Crystal  Symmetry  Case  Functional  Remark  Result
CaNi2B2  C2/c  -  MACE-MPA-0 (machine-learned potential)  -  lowest optical phonon at the zone centre (negative if imaginary) 124.3 cm⁻¹
magnesium silver titanium sulfide (MgAg2TiS4)  I-4  -  MACE-MPA-0 (machine-learned potential)  -  lowest optical phonon at the zone centre (negative if imaginary) 44.88 cm⁻¹
magnesium zinc oxide (Mg4ZnO5)  Immm  -  DFT-PBEsol  -  lowest optical phonon at the zone centre (negative if imaginary) 136.3 cm⁻¹; mean electronic relative permittivity 3.531; mean lattice thermal conductivity at 300 K 18.32 W/(m K); mean lattice thermal conductivity at 300 K with a single isotope of each element 19.00 W/(m K); long-wavelength refractive index (mean over directions) 1.879
intermetallic HfTi5W2Zn4  I4/mmm  -  DFT-r2SCAN  -  lowest optical phonon at the zone centre (negative if imaginary) 76.37 cm⁻¹
AgCN  R3m  -  PBEsol+D3(BJ)  doubtful: it relaxed to a cell whose proportions differ from the given one's by over 8%  lowest optical phonon at the zone centre (negative if imaginary) 125.2 cm⁻¹
zirconium ruthenium germanide (ZrRu2Ge)  P4/mmm  -  DFT-r2SCAN  -  lowest optical phonon at the zone centre (negative if imaginary) 101.8 cm⁻¹; mean linear thermal expansion coefficient at 300 K 7.955 10⁻⁶/K; mean Grüneisen parameter at 300 K 2.042
Ga3AlNP3  Pmm2  -  DFT-HSE06  -  lowest optical phonon at the zone centre (negative if imaginary) 88.77 cm⁻¹
strontium gold oxide (Sr2AuO4)  I4/mmm  -  HISS  -  lowest optical phonon at the zone centre (negative if imaginary) 81.42 cm⁻¹
Sr2ZnCdO2Te2  Cm  -  DFT-r2SCAN  -  lowest optical phonon at the zone centre (negative if imaginary) 33.66 cm⁻¹; mean electronic relative permittivity 5.329; long-wavelength refractive index (mean over directions) 2.308
ZnIn6SnN8  P-42m  -  PET-OMat-S (machine-learned potential)  -  lowest optical phonon at the zone centre (negative if imaginary) 89.02 cm⁻¹; mean lattice thermal conductivity at 300 K 39.93 W/(m K); lattice thermal conductivity across the c axis at 300 K 40.48 W/(m K); lattice thermal conductivity along the c axis at 300 K 38.83 W/(m K); mean lattice thermal conductivity at 300 K with a single isotope of each element 41.44 W/(m K)
Y6InBiO2  Fm-3m  +0.5% uniaxial strain along [110]  DFT-HSE06  -  lowest optical phonon at the zone centre (negative if imaginary) 65.09 cm⁻¹
Sn2TiSe6  C2/m  -  rVV10  -  lowest optical phonon at the zone centre (negative if imaginary) -93.02 cm⁻¹